PdSn3 (No. 64) / DFT (r2SCAN) / resistivity times mean free path along worst axis: 20.5 ×10⁻¹⁶ Ω m²